MACE-MPA-0 (machine-learned potential) predicts that B4SrTi (No. 191) has a bulk modulus of 174 GPa.

EAM (force field) predicts that Ag5Al3 (No. 156) has a bulk modulus of 97 GPa.

PBEsol predicts that KLuS2 (P63/mmc) has a bulk modulus of 49 GPa.

MACE-MPA-0 (machine-learned potential) predicts that GePt2Si (No. 26) has a bulk modulus of 166 GPa.

r2SCAN gives Pd6Au5Cd (P2/m) a bulk modulus of 156 GPa.

PBEsol predicts that Ag2CdPbS3Te (Cm) has a bulk modulus of 52 GPa.

PET-OMAD-S (machine-learned potential) predicts that AlAsIn2N2 (No. 156) has a bulk modulus of 99 GPa.

SevenNet-0 (machine-learned potential) predicts that Co8Ga4Mn3Ti (No. 221) has a bulk modulus of 163 GPa.